Simulation summary

- SrMnPuO6 (P-31c): DFT-r2SCAN formation energy -2.6 eV/atom
- Sr₂MnGeSe₅ (Cmc2₁): r2SCAN+rVV10 formation energy -1.3 eV/atom
- Mg₃Ag₄In₂Ga₂ (P3̄m1): DFT-r2SCAN formation energy -0.1 eV/atom
- Ca₂RuB₁₀ (Pbam): DFT-r2SCAN formation energy -0.4 eV/atom
- KInGa₂Cl₈ (P3̄m1): r2SCAN+rVV10 formation energy -1.5 eV/atom
- LaY₂Cu (P4/mmm): DFT-r2SCAN formation energy -0.1 eV/atom
- CsYbS₂ (P6₃/mmc): r2SCAN+rVV10 formation energy -1.9 eV/atom
- NaMn₂Al₅O₁₂ (Pbam): r2SCAN+U formation energy -2.9 eV/atom
- Y₄GePTe₂ (P2/m): r2SCAN+rVV10 formation energy -1.6 eV/atom
- IrCuZn₂ (Cmmm): DFT-r2SCAN formation energy -0.2 eV/atom
- Hf2ZnGa3 (Cmmm): DFT-r2SCAN formation energy -0.5 eV/atom
- Rb2NpCl4F2 (C2/m): r2SCAN+U formation energy -2.7 eV/atom
- C₁₄H₁₃BrHgI₂N₄ (P1̄): r2SCAN+rVV10 formation energy 0.0 eV/atom
- Cs₂CrF₆ (Fm3̄m): r2SCAN+U formation energy -3.0 eV/atom
- NaNb2WO8 (P-1): r2SCAN+U formation energy -2.6 eV/atom
- Sc8As4PS3 (R-3m): DFT-r2SCAN formation energy -1.8 eV/atom